DFT results

DFT-HSE06 run on hexagonal gallium nitride, Cd–Be complex (CdGa–BeGa), lowest formation energy configuration for each q (remark: not checked against measurements) finished: shift of the defect formation energy on -1.5% hydrostatic volume change, q = -1, Fermi level pinned at the valence band maximum = 25 meV, shift of the defect formation energy on +1.5% hydrostatic volume change, q = -1, Fermi level pinned at the valence band maximum = -31 meV, strain-induced shift in formation energy under -2% in-plane biaxial strain on (001), q = -1, E_F = E_VBM = -84 meV, strain-induced shift in formation energy under +2% in-plane biaxial strain on (001), q = -1, E_F = E_VBM = -146 meV, E_form(ε = -1%) − E_form(ε = 0), uniaxial σ ∥ [100], q = -1, E_F = E_V, lowest-energy orientation = -61 meV, E_form(ε = +1%) − E_form(ε = 0), uniaxial σ ∥ [100], q = -1, E_F = E_V, lowest-energy orientation = -53 meV
DFT-HSE06 run on HfSiO4 in I41/amd, Al on Si's site next to B on Si's site, in its lowest form at each charge (remark: not checked against measurements) finished: formation energy change ΔE_form of the defect in charge state 0 for a -1.5% hydrostatic change in cell volume = 70 meV, formation energy change ΔE_form of the defect in charge state 0 for a +1.5% hydrostatic change in cell volume = -84 meV, E_form(ε_biax = -2%) − E_form(ε_biax = 0), (001) plane, q = 0 = -33 meV, E_form(ε_biax = +2%) − E_form(ε_biax = 0), (001) plane, q = 0 = -74 meV, formation energy at -1% strain under [100] uniaxial stress relative to the unstrained crystal, charge state 0, energetically most favourable orientation = -61 meV, formation energy at +1% strain under [100] uniaxial stress relative to the unstrained crystal, charge state 0, energetically most favourable orientation = -82 meV
DFT-HSE06 run on monoclinic HfO2 in P21/c, F on O's site next to S on O's site, in its lowest form at each charge (remark: the pair may not be bound; not checked against measurements) finished: shift of the defect formation energy on -1.5% hydrostatic volume change, q = +3, Fermi level pinned at the valence band maximum = 153 meV, shift of the defect formation energy on +1.5% hydrostatic volume change, q = +3, Fermi level pinned at the valence band maximum = -197 meV, strain-induced shift in formation energy under -2% in-plane biaxial strain on (001), q = +3, E_F = E_VBM = 253 meV, strain-induced shift in formation energy under +2% in-plane biaxial strain on (001), q = +3, E_F = E_VBM = -429 meV, formation energy relative to the unstrained crystal at -1% strain under [100] uniaxial stress, charge +3, Fermi energy at the valence band edge = -11 meV, formation energy relative to the unstrained crystal at +1% strain under [100] uniaxial stress, charge +3, Fermi energy at the valence band edge = 0 meV
DFT-HSE06 run on 4H-silicon carbide, S–P complex (SC–PSi), lowest formation energy configuration for each q (remark: not checked against measurements) finished: shift of the defect formation energy on -1.5% hydrostatic volume change, q = +1, Fermi level pinned at the valence band maximum = 211 meV, shift of the defect formation energy on +1.5% hydrostatic volume change, q = +1, Fermi level pinned at the valence band maximum = -208 meV, strain-induced shift in formation energy under -2% in-plane biaxial strain on (001), q = +1, E_F = E_VBM = 640 meV, strain-induced shift in formation energy under +2% in-plane biaxial strain on (001), q = +1, E_F = E_VBM = -490 meV, E_form(ε = -1%) − E_form(ε = 0), uniaxial σ ∥ [100], q = +1, E_F = E_V, lowest-energy orientation = 128 meV, E_form(ε = +1%) − E_form(ε = 0), uniaxial σ ∥ [100], q = +1, E_F = E_V, lowest-energy orientation = -106 meV
DFT-HSE06 run on α-alumina in R-3c, Cl–Ca complex (ClO–CaAl), lowest formation energy configuration for each q (remark: the supercell may bias an open shell's anisotropy; not checked against measurements) finished: shift of the defect formation energy on -1.5% hydrostatic volume change, q = +1, Fermi level pinned at the valence band maximum = 554 meV, shift of the defect formation energy on +1.5% hydrostatic volume change, q = +1, Fermi level pinned at the valence band maximum = -546 meV, strain-induced shift in formation energy under -2% in-plane biaxial strain on (001), q = +1, E_F = E_VBM = 1316 meV, strain-induced shift in formation energy under +2% in-plane biaxial strain on (001), q = +1, E_F = E_VBM = -1071 meV, E_form(ε = -1%) − E_form(ε = 0), uniaxial σ ∥ [100], q = +1, E_F = E_V, lowest-energy orientation = 178 meV, E_form(ε = +1%) − E_form(ε = 0), uniaxial σ ∥ [100], q = +1, E_F = E_V, lowest-energy orientation = -230 meV
DFT-HSE06 run on alpha-quartz silica in P3_221, Li–Sn complex (Li_i–Sn_Si), lowest formation energy configuration for each q (remark: the supercell may bias an open shell's anisotropy; not checked against measurements) finished: formation energy change ΔE_form of the defect in charge state 0 for a -1.5% hydrostatic change in cell volume = 109 meV, formation energy change ΔE_form of the defect in charge state 0 for a +1.5% hydrostatic change in cell volume = -106 meV, E_form(ε_biax = -2%) − E_form(ε_biax = 0), (001) plane, q = 0 = 281 meV, formation energy at -1% strain under [100] uniaxial stress relative to the unstrained crystal, charge state 0, energetically most favourable orientation = 36 meV, formation energy at +1% strain under [100] uniaxial stress relative to the unstrained crystal, charge state 0, energetically most favourable orientation = -126 meV